the gas-phase dissociative ionization e⁻ + Zr(OMe)4 → Zr(OMe)3⁺ + OCH3 + 2 e⁻ / r2SCAN-D4//ωB97X-D3(BJ) (remark: not checked against measurements) / thermochemical threshold energy at 0 K 10.47 eV
gas-phase dissociative electron attachment e⁻ + Mo(cod)(CO)2 → Mo(CO)2⁻ + cod, cod: 1,5-cyclooctadiene / r2SCAN-D4//ωB97X-D3(BJ) (remark: not checked against measurements) / thermochemical threshold energy at 0 K 1.58 eV
the gas-phase ion-pair formation e⁻ + InH(NH2)2 → InH(NH2)⁺ + NH2⁻ + e⁻ / r2SCAN-D4//ωB97X-D3(BJ) (remark: not checked against measurements; a structure keeps a stray imaginary mode) / thermochemical threshold energy at 0 K 9.13 eV
gas-phase dissociative ionization e⁻ + WMe6 → WMe5 + CH3⁺ + 2 e⁻ / ωB97M-V//ωB97X-D3(BJ) (remark: not checked against measurements) / thermochemical threshold energy at 0 K 11.24 eV
neutral Cl loss channel in DEA to gaseous NCl3 leaving NCl2⁻ as a loosely bound complex / B2GP-PLYP-D3(BJ)//ωB97X-D3(BJ) (remark: not checked against measurements) / thermochemical threshold energy at 0 K -0.77 eV
gas-phase electron-impact dissociative ionization RuH(CO)2 + e⁻ → H⁺ + Ru(CO)2 + 2e⁻ / B2GP-PLYP-D3(BJ)//ωB97X-D3(BJ) (remark: not checked against measurements) / thermochemical threshold energy at 0 K 15.93 eV
dissociative electron attachment to gas-phase C2HF5 yielding CHF2CF2⁻ + F, parent molecule: pentafluoroethane / PBE0-D3(BJ)//ωB97X-D3(BJ) (remark: not checked against measurements) / thermochemical threshold energy at 0 K 3.85 eV
the gas-phase ion-pair formation e⁻ + AlMe2(OPh) → AlMe(OPh)⁺ (rearranged) + CH3⁻ + e⁻ / ωB97M-V//ωB97X-D3(BJ) (remark: not checked against measurements) / thermochemical threshold energy at 0 K 9.81 eV
gas-phase dissociative electron attachment e⁻ + Te(OH)(OMe) → Te(OH) + OCH3⁻ / CCSD(T)//ωB97X-D3(BJ) (remark: not checked against measurements) / thermochemical threshold energy at 0 K 0.91 eV
fragmentation of gaseous Ge(NH2)4 into Ge(NH2)3 and NH2⁻ upon electron capture / B2GP-PLYP-D3(BJ)//ωB97X-D3(BJ) (remark: not checked against measurements) / thermochemical threshold energy at 0 K 3.12 eV
the gas-phase dissociative ionization e⁻ + BaBr → Ba + Br⁺ + 2 e⁻ / PBE0-D3(BJ)//ωB97X-D3(BJ) (remark: not checked against measurements) / thermochemical threshold energy at 0 K 15.93 eV
polar dissociation of an isolated PF3 molecule to PF2⁺ and F⁻ by electron impact / B2GP-PLYP-D3(BJ)//ωB97X-D3(BJ) (remark: not checked against measurements) / thermochemical threshold energy at 0 K 11.05 eV